formula, space group, system, functional, remark, result
α-cristobalite SiO2(101) with 4.9 single silanols per nm², -, "band of the Si-O stretch of OH bonded to Si (mixed with the motion of the slab's own bonds; bend of OH bonded to Si; 2 modes per cell) at the reacting site before the step O-SiMe3* + ZnEt2 → O-ZnEt* + SiMe3Et (earlier: SiMe3(NMe2) binds at O-H and loses NMe2 as HNMe2), 1.6 nm² cell", rev-vdW-DF2, such values missed their lab check in r2SCAN+rVV10, harmonic vibrational frequency (intensity-weighted average) 948 cm⁻¹
orthorhombic Hf0.5Zr0.5O2 between TiN(111) electrodes with 5.6 more O per nm², -, N atom (bonded to 1 Si at 1.86 Å and 5 Ti at 2.10 to 2.45 Å; bonded to the added Si; 0.9 Å into the electrode from the electrode's outer plane that the polarization points towards) at Si on Ti's site (in the electrode's outer plane that the polarization points towards) in a stack, PBEsol ΔSCF on r²SCAN geometries, atoms' shifts narrowly missed their lab check; one small model of the interface; the oxide has a head-to-head domain wall, Fermi-level-referenced N 1s binding energy (calibrated with one measured line) 397.73 eV; N 1s core-level shift relative to the mean binding energy inside the defect-free electrode 0.49 eV; ΔE_init(N 1s) relative to the mean binding energy inside the electrode of the defect-free cell 0.26 eV; core-hole relaxation part of the N 1s chemical shift with respect to the average line inside the electrode in the pristine structure 0.23 eV
gas-phase ligand exchange MoO2(acac)2 + Al(CH3)2Cl → MoO2(acac)Cl + Al(acac)(CH3)2, -, acac: acetylacetonate, transition-state theory with Eckart tunneling on PBE0-D3(BJ)//ωB97X-D3(BJ), "not checked against measurements; overstated, as the saddle lies below the reactants", log₁₀ of the second-order rate constant (cm³ molecule⁻¹ s⁻¹) in the infinite-pressure limit at 100 °C -9.6; log₁₀ of the second-order rate constant (cm³ molecule⁻¹ s⁻¹) in the infinite-pressure limit at 200 °C -9.7; log₁₀ of the second-order rate constant (cm³ molecule⁻¹ s⁻¹) in the infinite-pressure limit at 300 °C -10.4; log₁₀ of the second-order rate constant (cm³ molecule⁻¹ s⁻¹) in the infinite-pressure limit at 400 °C -11.1
single Y adatom on clean TiN(100), -, -, rev-vdW-DF2, the same calculation in r2SCAN+rVV10 missed its lab check on barriers; the program warned about an electronic state, E_a for hopping along the fast-diffusion direction 0.084 eV
"breaking of the Si-O bond in a cluster model of SiO2, Si(OSiH3)F2-OSiH3, on reaction with HF in the aqueous phase", -, "associative pathway, 2 additional explicit waters, etchant concentration 1 mol/L", ωB97M-V/SMD//B3LYP-D4, this method missed its lab check, "gas-phase electronic energy component of the Gibbs free energy of activation at 25 °C -15.7 kJ mol⁻¹; solvation contribution to the Gibbs free energy of activation (implicit solvent, 25 °C) -7.3 kJ mol⁻¹; zero-point energy contribution to the Gibbs free energy of activation at 25 °C 6.7 kJ mol⁻¹; thermal correction to ΔH‡ at 25 °C (ZPE not included) -3.4 kJ mol⁻¹"
O2* → 2 O* step over Rh(211) with ethylcyclopentadienyl (EtCp) preadsorbed at 1.7 ligands/nm², -, simulation cell of 1.78 nm² in the surface plane, harmonic transition-state theory on optB88-vdW//rev-vdW-DF2, the same calculation in rev-vdW-DF2 missed its lab check on clean surfaces' barriers; any barrier to entering the layer is left out, "base-10 logarithm of the reaction probability per incident gas molecule at 300 °C, if not blocked by the layer 0.0"
rutile SnO2, P42/mnm, "Co on Sn's site, charge 0, spin 1/2, about D2h symmetry, nucleus: Sn with 6 O at 2.06 to 2.09 Å, 3.68 Å from the atom with the most spin, mean of 4 alike", PBEsol on HSE06 geometries, -, Voronoi spin population of the atom 0.000 electrons
one Ag adatom on the Ru(0001) surface biaxially compressed by 1.5%, -, -, RPBE, not checked against measurements, E_a for hopping along the fast-diffusion direction 0.051 eV
Si2N2O, Cmc21, "O on N's site, net spin 1 μB at charge 0 and 0 μB at charge -1, in a metastable form at charge -1", DD-r²SCAN, one charge is never the lowest (negative U), offset ΔQ of the potential energy curve minima for charge states 0 and -1 2.03 amu^½ Å; largest atomic displacement between the 0 and -1 charge states 0.32 Å
"amorphous HfO2 with 2 Br substituted for each O at 0.8 per nm², from the bare surface", -, "recoil ejection of HfBr from the surface, whole HfBr group kicked away from the surface along its normal, ligands shared with neighbours included, 5 Hf-O and 1 Br-Hf surface bonds, Hf 1.65 Å below the topmost atom, 1.19 nm² slab cell at 0 K", r²SCAN molecular dynamics, "not checked against measurements; it probably comes clear as an ion, and the cost of making it neutral is counted; it passes close to another atom; a weaker kick sends it skimming sideways, and might free it in the end; a learned potential made the glass; the threshold for a recoil of one of its atoms alone could be quite different", threshold recoil energy at which the Hf leaves as HfBrO2 20.5 eV
InGaZnO4 in the amorphous state, -, "O atom (bonded to 1 Ga and 2 Zn; 2.97 Å from the defect) at an O vacancy (charge +2; the missing O was bonded to 4 Zn; nearest metals Zn at 2.3 Å, Zn at 2.4 Å, Zn at 2.4 Å, Zn at 3.3 Å and Zn at 3.4 Å)", LAK on r²SCAN geometries, such values missed their lab check; a learned potential made the glass, C_Q (e²qQ/h) of ¹⁷O 4.35 MHz
zinc-blende SiGe, -, "substitutional antimony on the silicon site adjacent to substitutional phosphorus on the germanium site, an ordered alloy, charge +1, spin 1/2, about C3v symmetry, nucleus: Si with 4 Ge at 2.39 to 2.40 Å, 9.64 Å from the atom with the most spin, mean of 3 alike", DD-PBE0 on HSE06 geometries, "rough, as it's sensitive to the k-mesh; the isotropic part lacks core polarization", A_iso(²⁹Si) -18.4 MHz; ²⁹Si dipolar hyperfine coupling T (A∥ = a_iso + 2T) -0.24 MHz
"α-Al2O3(0001) (hydroxylated, 15.3 μ-OH/nm²)", -, "ordered monolayer of the aminosilane C15H35NOSi (O-H* + R-SiMe2(NMe2) → O-SiMe2R* + HNMe2, R = 11-hydroxyundecyl)", BEEF-vdW on rev-vdW-DF2 geometries, "not checked against measurements; a small difference, which magnifies errors", energy change per molecule added on taking the packing density from 2.04 to 2.56 per nm² (negative if energy is released) -0.4 eV; energy change per molecule added on taking the packing density from 2.56 to 3.41 per nm² (negative if energy is released) 4.3 eV
subsurface F interstitial in Ni-terminated δ-Ni2Si(100), -, "axis convention b < a < c, 5.7 F atoms per nm² (3 per cell), most weakly bound atom in the most stable subsurface site at 2.15–4.3 Å, other atoms of the layer left on the surface", BEEF-vdW on rescaled rev-vdW-DF2 geometries, "the same calculation in rev-vdW-DF2 missed its lab check on pure metals; metastable, as a structure with a displaced host atom lies over 1 eV lower", energy referenced to fluorine adsorbed on the surface 4.39 eV
a-InZnO (In:Zn = 2:1), -, "O atom (bonded to 3 In and 1 Zn; 3.48 Å from the defect) at an O vacancy (charge 0; the missing O was bonded to 3 In; nearest metals In at 1.6 Å, In at 2.0 Å, In at 2.4 Å, Zn at 3.1 Å and In at 3.5 Å)", LAK on r²SCAN geometries, such values missed their lab check; a learned potential made the glass, C_Q (e²qQ/h) of ¹⁷O 2.70 MHz
β-Si3N4(0001) functionalized with NH2 at 6.0/nm² and NH at 6.0/nm², -, "band of the antisymmetric Hf-N stretch of NH2 bonded to Hf (mixed with the motion of the slab's own bonds; the higher in wavenumber of 2 such; one mode per cell) at the reacting site after the step N-H* + N-Hf(NH2)3* → (N)2Hf(NH2)2* + NH3 (earlier: HfCl4 binds at N-H and loses Cl as HCl, then NH3 replaces the grafted group's Cl with NH2, releasing HCl (three times)), lateral cell size 1.5 nm²", GGA-PBEsol, "not checked against measurements; the product may have lower forms; less sure, as it couples to atoms that were held", IR band intensity per simulation cell (electric field along the surface normal) 1.8 km/mol